Simulation summary

Formula	Symmetry	System	Theory	Remark	²⁷Al CQ [MHz]	Atomic spin population (Voronoi partitioning) [electrons]
2H-aluminum nitride	-	(Ga_Al + Zr_Al) complex, charge 0, spin 1/2, about Cs symmetry, nucleus: Al with 4 N at 1.87 to 1.93 Å, 2.93 Å from the atom with the most spin, mean of 2 alike	r²SCAN on HSE06 geometries	-	-4.04	0.022
α-aluminum oxide	No. 167	(C_O + La_Al) complex, charge +1, spin 1/2, about C1 symmetry, nucleus: Al with 5 O at 1.83 to 1.98 Å and 1 C at 2.26 Å, 2.26 Å from the atom with the most spin	r²SCAN on HSE06 geometries	this charge is never the stable one	-2.80	0.056